Calculated properties

Calculations on an O atom (bonded to 3 Ga; 2.78 Å from the defect) at an O vacancy holding one H (charge -1; as H on metal; the missing O was bonded to 3 Ga; nearest metals Ga at 1.9 Å, Ga at 2.4 Å, Ga at 2.5 Å, Ga at 2.7 Å and Zn at 3.4 Å) in a-InGaZnO4 (cooling rate 3 K/ps) with HSE06 on r2SCAN geometries (remark: such values missed their lab check; a learned potential made the glass; it may ionize in a larger cell; metals trap two of the electrons, and in HSE06 such forms are almost never as stable as charge +1) yield a ¹⁷O quadrupolar coupling constant C_Q of 4.77 MHz.